Simulation summary

Within r2SCAN+rVV10, TlNbH2Cl8 (space group P-1) is found to have a theoretical energy gap of 2.34 eV.

Within HSE06, CuScHfS4 (space group Imma) is found to have a theoretical energy gap of 0.90 eV.